Formula; System; Functional; Remark; Reaction threshold energy from thermochemistry at 0 K [eV]
gas-phase dissociative electron attachment e⁻ + V(O)Me → VMe⁻ + O; -; PBE0-D3(BJ)//ωB97X-D3(BJ); not checked against measurements; 5.66
gas-phase dissociative ionization e⁻ + InMe(O2CH) → InMe + O2CH⁺ (rearranged) + 2 e⁻; -; B2GP-PLYP-D3(BJ)//ωB97X-D3(BJ); not checked against measurements; 10.46
electron-impact fragmentation of GaOI gas into the cation GaI⁺ and the atomic anion O⁻; -; CCSD(T)//ωB97X-D3(BJ); not checked against measurements; 11.04
electron-impact fragmentation of In(OAc)2 gas into the positive ion In(OAc)⁺ and the negative ion OAc⁻; -; PBE0-D3(BJ)//ωB97X-D3(BJ); not checked against measurements; 7.65
gas-phase dissociative ionization e⁻ + SiCl2(SMe) → SiCl2⁺ + SMe + 2 e⁻; -; ωB97M-V//ωB97X-D3(BJ); not checked against measurements; 11.39
gas-phase dissociative ionization e⁻ + Au(CNMe) → Au⁺ + CNMe + 2 e⁻; CNMe: methyl isocyanide; PBE0-D3(BJ)//ωB97X-D3(BJ); not checked against measurements; 10.33
the gas-phase ion-pair formation e⁻ + MnH(CO)2 → MnH(CO)⁻ + CO⁺ + e⁻; -; CCSD(T)//ωB97X-D3(BJ); "not checked against measurements; a ground state's spin is unsure"; 13.95
H-loss channel forming SH⁻ in DEA to gaseous H2S; -; B2GP-PLYP-D3(BJ)//ωB97X-D3(BJ); not checked against measurements; 1.55